[PBEsol on HSE06 geometries] diamond cubic Si (Fd-3m), Ge on Si's site next to interstitial Co, charge +1, spin 1, about C2v symmetry, nucleus: Si with 4 Si at 2.36 to 2.39 Å and 1 Co at 2.75 Å, 2.75 Å from the atom with the most spin, mean of 4 alike (remark: the isotropic part lacks core polarization): A_iso(²⁹Si) = -6.91 MHz, anisotropic part b of the silicon-29 hyperfine interaction (where A∥ = a + 2b) = -1.88 MHz